Calculated properties

Compound	System	Theory	Remark	Result
4H-SiC(11$\bar{2}$0), clean before adsorbing 22.4 O nm⁻²	reaction H2O(g) → O(surface) + H2(g), 1.07 nm² supercell	HSE06//r2SCAN+rVV10	r2SCAN+rVV10 missed its lab check on metals; a lower structure may exist; a rebuilt layer, which a real surface needn't reach	mean energy change of the reaction on going from zero to this coverage -0.85 eV
Cl adsorbed on clean In$_{0.5}$Ga$_{0.5}$As(110), coverage 1.4 nm⁻²	reaction 1/2 Cl2(g) → Cl(surface), 1.46 nm² supercell	rev-vdW-DF2//r2SCAN+rVV10	r2SCAN+rVV10 missed its lab check on metals; a rebuilt layer, which a real surface needn't reach; the alloy is an ordered stand-in	mean energy change of the reaction on going from zero to this coverage -1.74 eV
rearranged form of bare C54-TiSi2(001), after adsorbing 7.7 O per nm²	reaction H2O(g) → O(surface) + H2(g), 1.57 nm² cell	r2SCAN+rVV10	not checked against measurements; a rebuilt layer, which a real surface needn't reach	mean energy change of the reaction on going from zero to this coverage -1.74 eV
hydroxylated bixbyite Y$_{2}$O$_{3}$(111) with a bridging OH coverage of 3.1 per nm², in which 0.5 OH per nm² have been replaced by Br	reaction OH(surface) + 1/2 Br2(g) → Br(surface) + 1/2 O2(g) + 1/2 H2(g), 1.94 nm² supercell	rev-vdW-DF2//r2SCAN+rVV10	not checked against measurements	mean energy change of the reaction on going from zero to this coverage 0.88 eV
initially bare rutile SnO2(110), after replacing 3.1 O per nm² by S	reaction O(surface) + H2S(g) → S(surface) + H2O(g), 1.29 nm² supercell	RPBE//r2SCAN+rVV10	not checked against measurements; sensitive to the slab's thickness	mean energy change of the reaction on going from zero to this coverage -0.40 eV; mean ΔE$_{rxn}$ from 2.3 nm⁻² up to this coverage -0.21 eV
initially bare Ru(10-10), after adsorbing 1.1 N per nm²	reaction NH3(g) → N(surface) + 3/2 H2(g), 0.92 nm² cell	r2SCAN+rVV10	this method missed its lab check; r2SCAN+rVV10's magnetism here may be an artefact	mean energy change of the reaction on going from zero to this coverage 0.23 eV
GaN(10-10), with one NH2 on each top Ga and one H on each top N, after replacing 1.0 NH2 per nm² by Cl	reaction NH2(surface) + 1/2 Cl2(g) → Cl(surface) + 1/2 N2(g) + H2(g), 0.99 nm² cell	rev-vdW-DF2//r2SCAN+rVV10	not checked against measurements	mean energy change of the reaction on going from zero to this coverage -1.11 eV
hydroxylated m-ZrO$_{2}$(001) (7.5 bridging OH/nm²) after adsorption of 0.9 HCl/nm²	reaction HCl(g) → HCl(surface, split or whole), 1.07 nm² supercell	RPBE//r2SCAN+rVV10	not checked against measurements	mean energy change of the reaction on going from zero to this coverage -0.65 eV
F adsorbed on clean Si(111)-2×2 (adatom and rest-atom structure), 3.9 atoms/nm²	reaction HF(g) → F(surface) + 1/2 H2(g), 1.53 nm² supercell	r2SCAN+rVV10	this method missed its lab check on metals	mean energy change of the reaction on going from zero to this coverage -2.03 eV
hydroxylated hexagonal La$_{2}$O$_{3}$(0001) (rearranged, surface OH) with 5.0 HCl/nm² adsorbed	reaction HCl(g) → HCl(surface, split or whole), 1.20 nm² supercell	rev-vdW-DF2//r2SCAN+rVV10	not checked against measurements; a rebuilt layer, which a real surface needn't reach	mean energy change of the reaction on going from zero to this coverage -2.01 eV; mean ΔE$_{rxn}$ from 3.3 nm⁻² up to this coverage -1.89 eV
α-quartz SiO2(10-10) with 7.6 vicinal silanols per nm², after replacing 7.6 OH per nm² by F	reaction OH(surface) + HF(g) → F(surface) + H2O(g), 1.31 nm² supercell	RPBE//r2SCAN+rVV10	not checked against measurements	mean energy change of the reaction on going from zero to this coverage -0.28 eV; mean ΔE$_{rxn}$ from 5.4 nm⁻² up to this coverage -0.30 eV
bare Rh(111) following nitrogen adsorption, 5.4 × 10¹⁴ cm⁻² N added	reaction NH3(g) → N(surface) + 3/2 H2(g), 0.75 nm² supercell	RPBE//r2SCAN+rVV10	r2SCAN+rVV10 missed its lab check; r2SCAN+rVV10's magnetism here may be an artefact	mean energy change of the reaction on going from zero to this coverage 0.91 eV
SrO-terminated tetragonal SrTiO$_{3}$(001), hydroxylated and reconstructed, with bridging OH (two Sr each) and lattice OH, and Cl in place of 0.8 OH per nm²	reaction OH(surface) + HCl(g) → Cl(surface) + H2O(g), 1.21 nm² supercell	HSE06//r2SCAN+rVV10	not checked against measurements	mean energy change of the reaction on going from zero to this coverage -1.14 eV
anatase TiO$_{2}$(001) after O-to-F exchange of 7.0 O atoms/nm² (2 F per O removed), starting from the clean surface	reaction O(surface) + 2 HF(g) → 2 F(surface) + H2O(g), 1.28 nm² supercell	RPA@PBEsol//r2SCAN+rVV10	not checked against measurements; the starting surface has a lower form	mean energy change of the reaction on going from zero to this coverage -1.51 eV
bare Co(0001) following hydrogen adsorption, 14.3 × 10¹⁴ cm⁻² H added	reaction H(g) → H(surface), 0.63 nm² supercell	rev-vdW-DF2//r2SCAN+rVV10	r2SCAN+rVV10 missed its lab check	mean energy change of the reaction on going from zero to this coverage -2.92 eV
initially bare ZrN(100), after adsorbing 7.2 H per nm²	reaction 1/2 H2(g) → H(surface), 0.84 nm² cell	r2SCAN+rVV10	not checked against measurements; a rebuilt layer, which a real surface needn't reach	mean energy change of the reaction on going from zero to this coverage -0.13 eV; mean ΔE$_{rxn}$ from 4.8 nm⁻² up to this coverage -0.10 eV